Calculated properties

r²SCAN predicts that Li7Mg4N5 [R3m] has a ν_NQR(⁷Li) of 0.381 MHz and a ⁷Li quadrupolar coupling constant of 0.761 MHz.
r²SCAN gives LiSr2NF2 [Immm] a ν_NQR(⁷Li) of 0.337 MHz and a ⁷Li quadrupolar coupling constant of 0.673 MHz.